First-principles data

compound & system & theory & remark & energy relative to the polar orthorhombic Pca2_1 phase [meV per formula unit] \\
\hline
antipolar orthorhombic (Pbca) HfO2 with La on 12.5% of the cation sites, Ti on 6.25% of the cation sites and compensating vacancies on 3.12% of the O sites & stress-free, one quasi-random Hf26La4Ti2O62 cell & DFT (LDA) & not checked against measurements; the polar phase is strongly distorted & -16.1 \\
monoclinic ZrO2 of space group P21/c with a cation-site Ce fraction of 12.5%, dopants filling adjacent cation planes in sequence normal to the polar phase's b axis & σ = 0, Zr28Ce4O64 supercell & HSE06 on r2SCAN+rVV10 geometries & not checked against measurements & -32.2 \\
tetragonal (P42/nmc) phase of HfO2 with cation-site Ta on 12.5% of cation sites and anion-site N on 6.25% of anion sites & unstressed, disorder represented by a single Hf28Ta4O60N4 quasirandom cell & HSE06 on r2SCAN+rVV10 geometries & the same calculation in r2SCAN+rVV10 missed its lab check; the tetragonal cell is distorted, and is tetragonal only on average & 52.7 \\
HfO2:Zr (antipolar Pbca, 50% of cation sites, adjacent cation planes ⊥ polar-phase b filled sequentially) & σ = 0, Hf16Zr16O64 supercell & DFT-PBEsol & not checked against measurements & -13.8 \\
monoclinic Hf0.5Zr0.5O2, space group P21/c, doped with nickel (6.25% of cation sites) and containing 3.12% compensating oxygen vacancies & unstressed, disorder represented by a single Hf15Zr15Ni2O62 quasirandom cell & HSE06 on r2SCAN+rVV10 geometries & not checked against measurements & -64.5 \\
Sn:ZrO2, tetragonal P42/nmc, 3.12% cation-site substitution with 1.56% O-site vacancies that are not charge-compensated & unstressed, disorder represented by a single Zr31SnO63 quasirandom cell & HSE06 on r2SCAN+rVV10 geometries & the same calculation in r2SCAN+rVV10 missed its lab check & 22.5 \\
antipolar orthorhombic (Pbca) ZrO2 with Fe on 18.8% of the cation sites and compensating vacancies on 4.69% of the O sites & stress-free, one quasi-random Zr26Fe6O61 cell & HSE06 on r2SCAN+rVV10 geometries & not checked against measurements & -4.4 \\
monoclinic P21/c ZrO2 co-doped with Y (6.25%) and Nb (6.25%) on the cation sublattice & unstressed, disorder represented by a single Zr28Y2Nb2O64 quasirandom cell & DFT-r2SCAN & not checked against measurements & -43.0 \\